Computed values

At the r2SCAN meta-GGA level, PPt5Zr (space group #123) shows a nearest-neighbour Pt–P distance of 2.46 Å and a nearest-neighbour Zr–Pt distance of 2.83 Å.
According to r2SCAN meta-GGA, GeTi2Zr (space group #63) has a n(Zr 4d) per atom summed over filled states of 3.2, a band center ε_4d − E_F of occupied Zr states of -1.32 eV, a n(Ti 3d) per atom summed over filled states of 2.8, a band center ε_3d − E_F of occupied Ti states of -1.12 eV, a n(Ge 4s) per atom summed over filled states of 1.4 and a band center ε_4s − E_F of occupied Ge states of -8.95 eV.
According to HSE06 hybrid DFT, CuCo2F6 (space group P42/mnm) has a calculated direct band gap of 3.14 eV.
At the r2SCAN meta-GGA level, Ag2Ba2Pt (space group #12) shows a reflectivity (450 nm) of 39 %, a reflectivity (550 nm) of 42 %, a reflectivity (633 nm) of 44 % and a reflectivity (650 nm) of 43 %.